We ran r2SCAN+rVV10 on one Re atom on free-standing monolayer 1T-HfSe2 with one Se vacancy in the upper face (where it lands from below) (remark: the spin state depends on the k-mesh) and found that its Hirshfeld moment on Re is 1.02 Bohr magnetons and its total magnetic moment is 3 Bohr magnetons.